Computed values

compound, symmetry, theory, static dielectric constant κ, expt.
WMoS₄, "P6̄m2, hexagonal", r2SCAN+rVV10, 11.2, -
NiTa2O6, P42/mnm, "r2SCAN+U, with HSE06's ε∞", 29.6, "static permittivity = 25 (ceramic, microwave frequency)"
LaTiTaO₆, "P312, trigonal", r2SCANh, 30.2, "LaTiTaO6 (phase not stated): static permittivity = 24.4 (ceramic, microwave frequency)"
LuAu2ScS4, Pmc21, r2SCANh, 13.8, -